amorphous mixed oxide of indium, gallium and zinc in the atomic proportions 2:1:1, O atom (bonded to 3 In and 1 Zn; 3.24 Å from the defect) at an O vacancy holding one H (charge +1; as H on metal; the missing O was bonded to 3 In and 1 Zn; nearest metals In at 1.9 Å, In at 2.5 Å, Zn at 2.6 Å, In at 2.7 Å and In at 3.3 Å) | r2SCAN (remark: such values missed their lab check; a learned potential made the glass; includes a lasting rearrangement of the glass) | quadrupole coupling C_Q of ¹⁷O 2.40 MHz | field-gradient asymmetry η 0.37
the gas-phase reaction [InMe2F]2 → 2 InMe2F | r2SCAN-D4//PBE0-D3(BJ) | dissociation enthalpy at 298 K 195.2 kJ/mol
Zr(NEtMe)4 adsorbed on hydroxylated anatase TiO2(001), with 4.7 terminal OH per nm², coverage 0.39 per nm², reacted: ZrC12H34N4 (with H2 from the surface, on O) | HSE06-D3//r2SCAN+rVV10 (remark: not checked against measurements; the real surface's reconstruction is left out; other products may be lower) | reactive adsorption energy from the gas (negative if exothermic) -3.38 eV
the reaction CH3C(O)CCHC(CCH)CH(CH)CH2* + O* → CH3C(O)CCHC(CCH)CH(C)CH2* + OH* on Ru(10-15) | rev-vdW-DF2 | C-H distance in the transition state (breaking bond) 1.37 Å | H-O distance in the transition state (forming bond) 1.24 Å | magnitude of the transition state's imaginary frequency (rigid slab) 1481 cm-1 | net Bader charge on the adsorbate in the transition state -2.37 e | zero-point correction to the forward barrier -0.13 eV
layer of Ta adatoms on the N-terminated ε-TaN(10-11) surface, simulation cell of 1.12 nm² in the surface plane | r2SCAN+rVV10//rev-vdW-DF2 (remark: not checked against measurements; at best metastable in rev-vdW-DF2) | mean formation energy per adsorbate (15.2 per nm², against Ta(s)) 0.61 eV | mean formation energy per adsorbate (16.1 per nm², against Ta(s)) 0.83 eV
gaseous Al(OEt)2⁺, singlet, rearranged, cation of: diethoxoaluminium | ωB97X-D3(BJ) | zero-point energy 3.864 eV
thermal ALD of Ir on Ir(111) from Ir(Me-amd)(CO)2, then N2O, doses: 10 Pa for 2 s then 100 Pa for 10 s, with 5 s purges, Me-amd: N,N'-dimethylacetamidinate | a mean-field microkinetic model on optB88-vdW//rev-vdW-DF2 (worse than guessing on published processes) (remark: this model missed its lab check; the model has no sink for the precursor's carbon, so any that stays limits growth; unlimited, CVD-like growth from an endless supply of gas, with solid C favoured) | net Ir growth per cycle (300 °C) 63 atoms/nm²
Si–Ge bond cleavage in SiH2(OH)-Ge(SiH3)3 (a cluster model of SiGe) by F⁻ in aqueous solution, 3 additional explicit water molecules, 1 M etchant, associative mechanism | r2SCAN-D4/SMD//B3LYP-D4 (remark: this method missed its lab check; the change with temperature is unreliable; ωB97M-V's barriers for Ge and SiGe are far above those from measured etch rates) | log10 of the Eyring rate per bond in s⁻¹ (80 °C, 1 mol/L of etchant) 5.0
amorphous Al2SiO5, reaction Si-O + NH3 → Si-NH2 + H-O of one molecule with one Si-O bond, mean over 3 typical bonds | rev-vdW-DF2 on r2SCAN+rVV10 geometries (remark: barely checked against measurements; a learned potential made the glass; probably about 0.2 eV too low, to judge by coupled cluster on molecules; the search is unsure in glasses with a metal; at some sites the attacked bond doesn't fully break; includes the molecule's move from another atom, where it may react more easily; at some sites a higher saddle may lie on the way) | activation barrier (from the molecule's lowest state beside the bond) 2.45 eV
vacancy-compensated Al-doped Pca2₁ ZrO2, Al on 6.25% of cation sites and vacancies on 1.56% of O sites, film orientation (111), biaxial strain -1%, alloy model: one Zr30Al2O63 SQS, domain state: single, tensor axes: 1 = long axis, 3 = P direction from the fluorite reference | r2SCAN (remark: not checked against measurements; the polar phase is strongly distorted) | elastic constant C44 67 GPa | elastic constant C55 33 GPa | elastic constant C66 71 GPa
the aqueous cleavage of the Si-O bond of Si(OH)3-OAs(OH)2 (a cluster model of arsenic-doped oxide) by HF2⁻, 3 further explicit waters, etchant at 1 mol/L, associative path | ωB97M-V/SMD//B3LYP-D4 (remark: this method missed its lab check) | Gibbs energy barrier at 25 °C (largest rise from the reactants or any minimum reached first) 52.2 kJ/mol | log10 of the Eyring rate per bond in s⁻¹ (25 °C, 1 mol/L of etchant) 3.6 | log10 of the second-order Eyring rate constant per bond in L mol⁻¹ s⁻¹ (25 °C, dilute limit) 3.6
gas-phase dissociative ionization e⁻ + SiH(OEt) → Si(OEt) + H⁺ + 2 e⁻ | ωB97M-V//ωB97X-D3(BJ) (remark: not checked against measurements) | thermochemical threshold energy at 0 K 16.67 eV
IGZO (ZnInGaO4) (space group R3m), V_O, ordered structure, O site coordinated by 1 Ga and 3 In, neutral charge state, directionally averaged | PBEsol (partly with r2SCAN force constants) + T-matrix and Boltzmann transport (remark: the same calculation in r2SCAN missed its lab check; the real, disordered material conducts heat much less well; a lower structure may have been missed; this charge state may not be the stable one) | threshold defect concentration (lowering the lattice thermal conductivity at 300 K by 10%) 1.3e+19 cm⁻³ | threshold defect concentration (lowering the lattice thermal conductivity at 300 K by 50%) 3.8e+20 cm⁻³
outward F diffusion at the Si-terminated (112) surface of tetragonal MoSi2, 1.2 fluorine atoms per square nanometer, reaching the best surface site from the best buried site no deeper than 2.15 Å | RPBE on rescaled rev-vdW-DF2 geometries (remark: not checked against measurements; a host atom moved far off its site; the saddle leads to a state with a displaced host atom) | overall barrier (without zero-point energy) 0.89 eV
substrate-free 1L-GaS with one adsorbed Sn atom | r2SCAN+rVV10 (remark: such values missed their lab check) | transition level above valence band (+2/+1) 0.05 eV | transition level below conduction band (+2/+1) 2.76 eV | transition level relative to the vacuum level (+2/+1) -6.44 eV | transition level above valence band (+1/0) 1.56 eV | transition level below conduction band (+1/0) 1.25 eV | transition level relative to the vacuum level (+1/0) -4.94 eV
reactant adduct in the vapor-phase ligand-exchange step AlH(CH3)2 + SiH2Cl2 → Al(CH3)2Cl + SiH3Cl, singlet spin state | PBE0-D3(BJ)//ωB97X-D3(BJ) (remark: not checked against measurements) | enthalpy at 298 K relative to the separated reactants -36.4 kJ/mol